formula, symmetry, functional, result
Zn₃WN₄, P4̄3m, r2SCAN, density 7.47 g/cm³; cohesive energy 4.33 eV/atom
ordered MnSe₀.₅S₀.₅, P6̄m2, HSE06, formation energy -1.10 eV per atom